DFT results

crystal  case  method  remark  adsorption Gibbs free energy ΔG_ads(T, p) at T = 200 °C and p = 10 Pa, harmonic approximation [eV]  adsorption Gibbs free energy ΔG_ads(T, p) at T = 300 °C and p = 10 Pa, harmonic approximation [eV]  adsorption Gibbs free energy ΔG_ads(T, p) at T = 400 °C and p = 10 Pa, harmonic approximation [eV]
Ru(101̄5) slab with adsorbed cyclo[C(C(CH₂)(CH₃))CHCHC(CH₃)CHCH]  -  rev-vdW-DF2  this method missed its lab check on binding energies  -2.49  -2.17  -1.85
CH3CH(CH3)NC(CH3)NC(CH3)CH3 adsorbed on Ni-terminated δ-Ni2Si(100) (axes b < a < c)  -  rev-vdW-DF2  this method missed its lab check on binding energies  -0.88  -0.55  -0.23
CH3F adsorbed on Al/Ni-terminated NiAl(110)  -  rev-vdW-DF2  this method missed its lab check on binding energies  0.77  0.97  1.16
Zn(N(CH3)2)(C2H5) adsorbed on Mo(110)  -  RPBE//rev-vdW-DF2  the same calculation in rev-vdW-DF2 missed its lab check on binding energies  -0.04  0.23  0.50
AlH3 adsorbed on Al/Co-terminated CoAl(110)  -  rev-vdW-DF2  this method missed its lab check on binding energies  -2.48  -2.25  -2.02
Ru(Me-amd)2(CO)2 adsorbed on Ru/Si-terminated CsCl-type RuSi(110)  Me-amd: N,N'-dimethylacetamidinate  optB88-vdW//rev-vdW-DF2  the same calculation in rev-vdW-DF2 missed its lab check on binding energies  0.41  0.74  1.06
MoF5 adsorbed on Si-terminated hexagonal MoSi2(10-11)  -  RPBE//rev-vdW-DF2  the same calculation in rev-vdW-DF2 missed its lab check on binding energies; the surface itself rearranges  0.57  0.87  1.17
AlHCl2 adsorbed on Cu(111)  -  optB88-vdW//rev-vdW-DF2  the same calculation in rev-vdW-DF2 missed its lab check on binding energies  -0.18  0.06  0.31
AlH2(CH3) adsorbed on Al-terminated Al3Ta(110)  -  optB88-vdW//rev-vdW-DF2  the same calculation in rev-vdW-DF2 missed its lab check on binding energies  -0.77  -0.50  -0.23
HCN adsorbed on Ir(111)  -  RPBE//rev-vdW-DF2  the same calculation in rev-vdW-DF2 missed its lab check on binding energies  0.58  0.84  1.09
HN(CH₃)₂ adsorbate on NiSi₂(111), Si-terminated  -  rev-vdW-DF2  this method missed its lab check on binding energies  0.15  0.40  0.66
Al(N(CH₃)₂)2Cl(ads) on Al₃Ti(110) (Al termination)  -  r2SCAN+rVV10//rev-vdW-DF2  the same calculation in rev-vdW-DF2 missed its lab check on binding energies  -1.42  -1.10  -0.78
CH₃CH₂CH₂CH₃ on the (111) surface of rhodium  -  optB88-vdW//rev-vdW-DF2  the same calculation in rev-vdW-DF2 missed its lab check on binding energies  0.45  0.68  0.91
HMe-amd adsorbed on Si-terminated IrSi(011) (axes b < a < c)  HMe-amd: N,N'-dimethylacetamidine  optB88-vdW//rev-vdW-DF2  the same calculation in rev-vdW-DF2 missed its lab check on binding energies  -0.82  -0.55  -0.27
I2 adsorbate on CoSi₂(111), Si-terminated  -  RPBE//rev-vdW-DF2  the same calculation in rev-vdW-DF2 missed its lab check on binding energies; some starts fell apart, so it may be short-lived  0.61  0.84  1.07
[Al(N(CH₃)₂)2Cl] adsorbed on the IrAl(110) slab with both Al and Ir in its terminating layer  -  rev-vdW-DF2  this method missed its lab check on binding energies  -1.38  -1.06  -0.74